Task: estimate the r2SCAN+rVV10 result for U3InK3S8 (R-3m).
Answer: net spin moment 0.52 μB/atom

Q: What does r2SCAN meta-GGA give for Mg2Sc (C2/m)?
A: The net spin moment is 0.00 μB/atom.

Q: What does r2SCAN meta-GGA give for PuNa2O4 (Pbam)?
A: The net spin moment is 0.29 μB/atom.

Task: estimate the r2SCAN+rVV10 result for NpPaCs2Se4 (P2/m).
Answer: net spin moment 0.00 μB/atom

Task: estimate the r2SCAN+U result for Li2Cu3Se4O14 (C2/c).
Answer: net spin moment 0.00 μB/atom

Q: What does r2SCAN meta-GGA give for AuCrTi2 (P4/mmm)?
A: The net spin moment is 0.03 μB/atom.

Q: What does r2SCAN+U give for CrCaSrF7 (Pnma)?
A: The net spin moment is 0.30 μB/atom.

Q: What does r2SCAN meta-GGA give for AlFe8V3 (P3m1)?
A: The net spin moment is 0.96 μB/atom.